Calculated properties

HSE12s predicts that a substitutional Cl impurity at the Br site (ClBr) (site 1 of 2) in Pb2TlKBr6 in R3 (1 of 18 replaced) has a computed largest eigenvalue gap in the neighborhood of the Fermi level of 3.148 eV and a computed energy gap between occupied and unoccupied states of 3.148 eV.
PBEsol predicts that a neutral O-site vacancy (VO) (next to 2 La and 2 Lu) in LuYLa4O9 in Cm (cell size N_atoms = 30) has a computed largest eigenvalue gap in the neighborhood of the Fermi level of 2.886 eV and a computed energy gap between occupied and unoccupied states of 0.652 eV.
HISS predicts that a neutral O-site vacancy (VO) (site 1 of 3) in Y3O4Cl in Cmcm (cell size N_atoms = 32) has a computed largest eigenvalue gap in the neighborhood of the Fermi level of 4.202 eV and a computed energy gap between occupied and unoccupied states of 1.919 eV.
HSE06 gives a substitutional Te impurity at the S site (TeS) (site 2 of 2) in a sheet of HfS2Br2 (1 of 12 replaced) a computed largest eigenvalue gap in the neighborhood of the Fermi level of 2.463 eV and a computed energy gap between occupied and unoccupied states of 2.463 eV.